Computed values

Cu₃Al₄ (#12) was studied in r2SCAN, where its density of states within about 0.4 eV of the Fermi level equals 0.322 states/eV per atom.
Within LDA, Sb substituting for Ge in SnGe (P63mc) (1 in 18) (remark: doubtful) is found to have a density of states within about 0.4 eV of the Fermi level of 0.140 states/eV per atom.
Within r2SCAN, Cr_Ti (site 2 of 2) in HfTi₂VO₈ (#35) (1/4 substitution) is found to have a density of states within about 0.4 eV of the Fermi level of 0.046 states/eV per atom, a spin polarisation near the Fermi level of 68.17 %, a net spin moment of the cell of 4 μB and a largest spin moment on one atom of 2.354 μB.
Sn_Mo in body-centered cubic Mo (1/32 substitution) was studied in r2SCAN, where its density of states within about 0.4 eV of the Fermi level equals 0.562 states/eV per atom.
AuInO₂ (#166) was studied in LDA, where its density of states within about 0.4 eV of the Fermi level equals 0.179 states/eV per atom.
F_O in rutile-type RhO₂ (x_F = 25%) was studied in r2SCAN (remark: doubtful: the average over energy may be far from the value at the Fermi level itself, and can even change the other way), where its density of states within about 0.4 eV of the Fermi level equals 0.500 states/eV per atom.
As_C (next to 1 Si and 3 Ta) in TaSiC₂ (#186) (1/16 substitution) was studied in MS2, where its density of states within about 0.4 eV of the Fermi level equals 0.360 states/eV per atom.
S_Te (q = 0) in Hf₂SSe₂Te (#156) (simulation box of 24 atoms) was studied in PBE+D3(BJ), where its density of states within about 0.4 eV of the Fermi level equals 0.394 states/eV per atom.
Within PBEsol, Al_Sn in ordered Si₀.₅Sn₀.₅ (#166) (x_Al = 12.5%) is found to have a density of states within about 0.4 eV of the Fermi level of 0.233 states/eV per atom.
V_Ge (q = 0) in ordered TiSi₀.₅Ge₀.₅ (#47) (simulation box of 32 atoms) was studied in PBE, where its density of states within about 0.4 eV of the Fermi level equals 0.749 states/eV per atom.
Within PBEsol, HfNbCN (#156) is found to have a density of states within about 0.4 eV of the Fermi level of 0.198 states/eV per atom.
PtNi₃Si₄ (#6) was studied in PBE, where its density of states within about 0.4 eV of the Fermi level equals 0.297 states/eV per atom.